First-principles data

W3Te5S in Cm was studied in rev-vdW-DF2, where its average electron effective mass equals 1.11 m_e.

bcc In was studied in r2SCAN+SOC (remark: doubtful), where its mean density of states in a window of roughly ±0.4 eV centred on E_F equals 0.523 states/eV per atom.

Within PBEsol, a neutral Ce-on-La antisite in CeH4La in R-3m (24-atom supercell) (remark: doubtful) is found to have a mean density of states in a window of roughly ±0.4 eV centred on E_F of 1.309 states/eV per atom and a near-E_F spin polarization of 62.71 %.

Within PBE, Ge substituting for Sb in rosiaite-type CaO6Sb2 (1/16 substitution) is found to have a total magnetization of the cell of 1 Bohr magnetons and a highest spin magnetic moment among all atomic sites of 0.117 Bohr magnetons.